LAK on r2SCAN geometries gives an O atom (bonded to 2 In and 1 Ga at 1.87 to 2.21 Å) in amorphous In-Ga-Zn oxide (In:Ga:Zn = 3:1:1) (defect-free, quenched sample 6) (remark: such values missed their lab check; a learned potential made the glass) a ¹⁷O QCC (C_Q) of 3.36 MHz.